RhIrPdPt (space group R3m) by r2SCAN → volume-normalised absorption cross-section of a small spherical particle in water over 400–700 nm 9.1 μm²/μm³, volume-normalised absorption cross-section of a small spherical particle in water over 700–1350 nm 1.8 μm²/μm³
cubic Laves phase Al2Sc by r2SCAN → volume-normalised absorption cross-section of a small spherical particle in water over 400–700 nm 14 μm²/μm³, volume-normalised absorption cross-section of a small spherical particle in water over 700–1350 nm 3.7 μm²/μm³
C5Nb5Zr (space group C2/m, monoclinic) by r2SCAN → volume-normalised absorption cross-section of a small spherical particle in water over 400–700 nm 13 μm²/μm³, volume-normalised absorption cross-section of a small spherical particle in water over 700–1350 nm 5.2 μm²/μm³
BiInSn2 (space group I-42d, tetragonal) by r²SCAN+rVV10 → volume-normalised absorption cross-section of a small spherical particle in water over 400–700 nm 11 μm²/μm³, volume-normalised absorption cross-section of a small spherical particle in water over 700–1350 nm 5.6 μm²/μm³
Al3Pd2Ti (space group P4/mmm, tetragonal) by r2SCAN → volume-normalised absorption cross-section of a small spherical particle in water over 400–700 nm 20 μm²/μm³, volume-normalised absorption cross-section of a small spherical particle in water over 700–1350 nm 4.7 μm²/μm³
InPd3 (space group Pm-3m, cubic) by r2SCAN → volume-normalised absorption cross-section of a small spherical particle in water over 400–700 nm 17 μm²/μm³, volume-normalised absorption cross-section of a small spherical particle in water over 700–1350 nm 4.5 μm²/μm³
C2HoW (space group Pnma, orthorhombic) by r2SCAN → volume-normalised absorption cross-section of a small spherical particle in water over 400–700 nm 14 μm²/μm³, volume-normalised absorption cross-section of a small spherical particle in water over 700–1350 nm 6.9 μm²/μm³
Lu3Rh9Si2Sn3 (space group P-62m, hexagonal) by r2SCAN → volume-normalised absorption cross-section of a small spherical particle in water over 400–700 nm 17 μm²/μm³, volume-normalised absorption cross-section of a small spherical particle in water over 700–1350 nm 4.6 μm²/μm³
Se5TeY5 (space group C2/m, monoclinic) by r²SCAN+rVV10 → volume-normalised absorption cross-section of a small spherical particle in water over 400–700 nm 9.7 μm²/μm³, volume-normalised absorption cross-section of a small spherical particle in water over 700–1350 nm 30 μm²/μm³
Ni3Sc2Si (space group P6_3/mmc, hexagonal) by r2SCAN → volume-normalised absorption cross-section of a small spherical particle in water over 400–700 nm 16 μm²/μm³, volume-normalised absorption cross-section of a small spherical particle in water over 700–1350 nm 4.5 μm²/μm³
La2Au6Ge3 (space group P-62m) by r2SCAN → volume-normalised absorption cross-section of a small spherical particle in water over 400–700 nm 18 μm²/μm³, volume-normalised absorption cross-section of a small spherical particle in water over 700–1350 nm 5.9 μm²/μm³
BiSb (space group Pmma) by r²SCAN+rVV10 → volume-normalised absorption cross-section of a small spherical particle in water over 400–700 nm 7.4 μm²/μm³, volume-normalised absorption cross-section of a small spherical particle in water over 700–1350 nm 1.7 μm²/μm³
FeCu4Zn5 (space group P4/mmm) by r2SCAN → volume-normalised absorption cross-section of a small spherical particle in water over 400–700 nm 22 μm²/μm³, volume-normalised absorption cross-section of a small spherical particle in water over 700–1350 nm 2.7 μm²/μm³
Ca2Au2AsP (space group P-6m2) by r2SCAN → volume-normalised absorption cross-section of a small spherical particle in water over 400–700 nm 12 μm²/μm³, volume-normalised absorption cross-section of a small spherical particle in water over 700–1350 nm 2.8 μm²/μm³
Bi2Te (space group P-3m1) by r²SCAN+rVV10 → volume-normalised absorption cross-section of a small spherical particle in water over 400–700 nm 7.2 μm²/μm³, volume-normalised absorption cross-section of a small spherical particle in water over 700–1350 nm 2.4 μm²/μm³
Ga3Mg3Sn (space group Cmmm, orthorhombic) by r2SCAN → volume-normalised absorption cross-section of a small spherical particle in water over 400–700 nm 12 μm²/μm³, volume-normalised absorption cross-section of a small spherical particle in water over 700–1350 nm 1.6 μm²/μm³
Ba2In2Rh (space group C2/m, monoclinic) by r2SCAN → volume-normalised absorption cross-section of a small spherical particle in water over 400–700 nm 25 μm²/μm³, volume-normalised absorption cross-section of a small spherical particle in water over 700–1350 nm 6.9 μm²/μm³
NaSnSb (space group P63mc) by r²SCAN+rVV10 → volume-normalised absorption cross-section of a small spherical particle in water over 400–700 nm 7.3 μm²/μm³, volume-normalised absorption cross-section of a small spherical particle in water over 700–1350 nm 0.68 μm²/μm³
CaCu8Ni4 (space group I4/mmm, tetragonal) by r2SCAN → volume-normalised absorption cross-section of a small spherical particle in water over 400–700 nm 18 μm²/μm³, volume-normalised absorption cross-section of a small spherical particle in water over 700–1350 nm 5.2 μm²/μm³
Ni2FeGa (space group Fm-3m) by r2SCAN → volume-normalised absorption cross-section of a small spherical particle in water over 400–700 nm 16 μm²/μm³, volume-normalised absorption cross-section of a small spherical particle in water over 700–1350 nm 8.2 μm²/μm³
PTe5Y6 (space group C2/m, monoclinic) by r²SCAN+rVV10 → volume-normalised absorption cross-section of a small spherical particle in water over 400–700 nm 17 μm²/μm³, volume-normalised absorption cross-section of a small spherical particle in water over 700–1350 nm 12 μm²/μm³
TiIrP (space group Pnma) by r2SCAN → volume-normalised absorption cross-section of a small spherical particle in water over 400–700 nm 11 μm²/μm³, volume-normalised absorption cross-section of a small spherical particle in water over 700–1350 nm 2.9 μm²/μm³
Cu5La4Pd2 (space group P2/m, monoclinic) by r2SCAN → volume-normalised absorption cross-section of a small spherical particle in water over 400–700 nm 20 μm²/μm³, volume-normalised absorption cross-section of a small spherical particle in water over 700–1350 nm 5.9 μm²/μm³
AgCo4Cu3O12 (space group Im-3, cubic) by r²SCAN+U → volume-normalised absorption cross-section of a small spherical particle in water over 400–700 nm 11 μm²/μm³, volume-normalised absorption cross-section of a small spherical particle in water over 700–1350 nm 4.1 μm²/μm³